DFT results

[HSE06] BaSrZr2O6 (R3m) (remark: doubtful: it includes the strain energy of another functional's geometry): ΔHf = -3.4 eV per atom